F2OTi (space group P4/mmm, No. 123), under 6 GPa pressure by DFT (PBE) (remark: doubtful) -> direction-averaged hole mass mh (harmonic mean) 0.733 mₑ
cubic BaTiO3 (space group Pm-3m) by DFT (PBEsol) (remark: doubtful) -> direction-averaged hole mass mh (harmonic mean) 1.180 mₑ
ordered Sn0.2Si0.8C (space group P3m1, No. 156), -1% uniaxial deformation along [1-100] by optB88-vdW -> direction-averaged hole mass mh (harmonic mean) 0.604 mₑ
ordered ZrS1.5Se0.5, 2D form by GLLB-SC (remark: doubtful) -> direction-averaged hole mass mh (harmonic mean) 1.278 mₑ